DFT results

When a neutral F monovacancy (site 1 of 3) in orthorhombic Mg2AgF5 (Cmcm) (48-atom supercell, referenced to the pure elements) is calculated with hybrid DFT (HSE06), the defect formation energy is 5.54 eV. We ran rVV10 on a sheet of MgPb2I6 (C2/m) (2 layers) and found that its IP is 6.18 eV.